First-principles data

At the DFT (PBEsol) level, orthorhombic K₂SiP₂ (Ibam) shows a mean atomic volume of 26.5 Å³/atom.
At the DFT (r2SCAN) level, hexagonal Al₅CuY₃ (P6̄2m) shows a mean atomic volume of 20.3 Å³/atom.
According to hybrid DFT (HSE06), monoclinic Ag₂Na₄I₅Cl (C2/m) has a theoretical band gap of 3.26 eV.
According to DFT (r2SCAN), Nb substituting for Hf (site 2 of 3) in Hf3Ti3C2N4 (P3m1) (1 in 12) has a lattice parameter along the a axis of 3.132 Å, a lattice constant c of 15.27 Å, an average distance from the dopant site to its 6 nearest neighbors of 2.270 Å and a ΔV_atom/V_atom of -0.313 %.
According to MACE-MPA-0 (machine-learned potential), HfZr5C3O2 (Cm) has a transverse wave speed cT in a polycrystalline solid of 3.610 km/s and a θD^el of 498.6 K.
At the DFT (r2SCAN) level, an Ag-on-Ni substitution (Ag_Ni) in L12 SnNi₃ (1 in 24) shows a substitution energy of 0.88 eV.
At the MS-B86bl level, the (010) orthorhombic IrCeSb surface (Pnma) (4.5 Å film) (remark: doubtful: it includes the strain energy of another functional's geometry) shows a surface energy σ of 1.01 J/m^2.
According to HSEsol, rhombohedral FeLa (R3̄m) (remark: doubtful: the result may owe much to the strain of another method's geometry) has a net spin moment of 1.11 Bohr magnetons per atom.